Calculations on the aqueous cleavage of the Hf-O bond of Hf(OH)3-OHf(OH)3 (a cluster model of HfO2) by HO2⁻ (keeping its O-O bond) (3 further explicit waters, etchant at 1 mol/L, a path on which the metal first binds the new group) with ωB97M-V/C-PCM//B3LYP-D4 (remark: this method missed its lab check; in ωB97M-V/SMD it lies below a neighboring minimum, so is no barrier from that side; includes the metal's uptake of water; the metal may hold too few waters; forms with a further bridge, which can be much lower, were left out) yield a Gibbs energy of the first transition state relative to the separated reactants (Hf-O forms, 25 °C) of -164.5 kJ/mol and a Gibbs energy of the second transition state relative to the separated reactants (H transfer, 25 °C) of -210.0 kJ/mol. With r²SCAN molecular dynamics, we obtain for one impact of a neutral 35 eV Ar atom on fluorinated (-111) surface of monoclinic HfO2 with 18.3 fluorine atoms per square nanometer (incident along the normal, aimed at a point 0.1 Å from the highest Hf atom, on a line that passes 0.54 Å from F 1.8 Å above the top and 0.10 Å from Hf at the top, slab at 0 K, depths below the host's highest atom, negative above it) (remark: one trajectory, not a mean) a distance from the projectile to its nearest atom (at 36 fs) of 2.07 Å, a distance from the projectile to its nearest atom (at 49.5 fs) of 2.08 Å, a distance from the projectile to its nearest atom (at 78.9 fs) of 2.51 Å, a distance from the projectile to its nearest atom (at 106.6 fs) of 2.73 Å, a distance from the projectile to its nearest atom (at 146.3 fs) of 3.34 Å and a distance from the projectile to its nearest atom (at 172.2 fs) of 3.60 Å. With rev-vdW-DF2 on r²SCAN+rVV10 geometries, we obtain for the reaction La-O + H2O → La-OH + H-O of one molecule with one La-O bond in non-crystalline La2Si2O7 (one scissile bond of 2.16 Å selected for a low-lying transition state, with 6 O around the target La and 3 La around the leaving O, whose other bonds are at 127° and 138° to it) (remark: barely checked against measurements; a learned potential made the glass; probably about 0.2 eV too low, to judge by coupled cluster on molecules; the search is unsure in glasses with a metal; the attacked bond doesn't fully break; a higher saddle may lie on the way) a transition-state energy (relative to the free gas and the empty glass) of -0.60 eV. With ωB97X-D3(BJ), we obtain for gaseous Ir(N2)⁺ (triplet, cation of: (dinitrogen)iridium) a Ir-N distance (center to ligand) of 1.951 Å. Calculations on a single gas-phase pair of neutral Y and Bi atoms (for the lowest-energy unrestricted determinant found) with scalar-relativistic r²SCAN yield an expectation value of S² (0.35 Å apart) of 0.00, an expectation value of S² (0.4 Å apart) of 2.05, an expectation value of S² (0.45 Å apart) of 12, an expectation value of S² (0.5 Å apart) of 6.01, an expectation value of S² (0.6 Å apart) of 2.01 and an expectation value of S² (0.7 Å apart) of 2.01. With LAK on r²SCAN geometries, we obtain for an O atom (bonded to 2 In and 1 Ga; 3.68 Å from the defect) at an O vacancy (charge 0; the missing O was bonded to 2 In, 1 Ga and 1 Zn; nearest metals Ga at 1.6 Å, In at 1.7 Å, Zn at 2.1 Å, In at 2.5 Å and In at 3.5 Å) in amorphous mixed oxide of indium, gallium and zinc in the atomic proportions 2:3:1 (remark: such values missed their lab check; a learned potential made the glass) a quadrupole coupling C_Q of ¹⁷O of 5.40 MHz. With rev-vdW-DF2, we obtain for the conversion of adsorbed TaI5 and adsorbed AlCl2 into adsorbed TaI4 and adsorbed AlCl2I on Al-terminated Al3Ta(110) a Ta-I distance in the transition state (breaking bond) of 3.31 Å, a I-Al distance in the transition state (forming bond) of 3.00 Å, a magnitude of the transition state's imaginary frequency (rigid slab) of 45 cm-1, a net Bader charge on the adsorbate in the transition state of -2.48 e and a zero-point correction to the forward barrier of 0.00 eV. With ωB97M-V//ωB97X-D3(BJ), we obtain for the gas-phase dissociation V(NEtMe)2⁺ → V(NEtMe)⁺ (rearranged) + NEtMe (remark: not checked against measurements) a dissociation energy at 0 K of 3.28 eV. With optB88-vdW//r²SCAN+rVV10, we obtain for Mo(CO)6 adsorbed on a full inhibitor layer of benzenethiol (bound by PhSH → C6H5* + S* + ½ H2; 2.0 per nm²), less one molecule per cell, on clean Mo(110) (surface cell area 1.54 nm²) (remark: not checked against measurements; the adsorbed molecule has taken so much charge that it has all but reacted) a molecular adsorption energy (negative if bound) of -4.28 eV. With r²SCAN + Boltzmann transport with a constant mean free path, we obtain for Tl2Au (I4/mcm, no. 140) (r2SCAN-optimized geometry) (remark: not checked against measurements) a transverse orbital magnetoresistance Δρ/ρ (averaged over three axes, with field times mean free path at 100 T nm) of 3.2 %, a transverse orbital magnetoresistance Δρ/ρ (averaged over three axes, with field times mean free path at 1000 T nm) of 79 %, a longitudinal orbital magnetoresistance Δρ/ρ (averaged over three axes, with field times mean free path at 100 T nm) of 1.5 % and a longitudinal orbital magnetoresistance Δρ/ρ (averaged over three axes, with field times mean free path at 1000 T nm) of 21 %. With ωB97X-D3(BJ), we obtain for gaseous GaOCl⁻ (doublet, anion of: chlorooxogallium) a zero-point energy of 0.074 eV. Calculations on the reaction HfCp(NMe2)3 → Hf(C5H5)(NMe2)2* + NMe2* (HfCp(NMe2)3 = (cyclopentadienyl)tris(dimethylamido)hafnium) at a full inhibitor layer of benzaldehyde (bound by benzaldehyde → C7H5O* + ½ H2; 2.0 per nm²) on clean W(110) (lateral cell area 1.48 nm², under 10 Pa of gas) with transition-state theory on r²SCAN+rVV10 (remark: not checked against measurements; from a constrained structure, not a true saddle; the final products' energy is unknown; the inhibitors move aside, over an unknown barrier; with estimated vibrations) yield a log10 of the net rate per site in s⁻¹, ignoring competing reactions (150 °C) of -34.7, a log10 of the net rate per site in s⁻¹, ignoring competing reactions (250 °C) of -29.4 and a log10 of the net rate per site in s⁻¹, ignoring competing reactions (350 °C) of -25.8.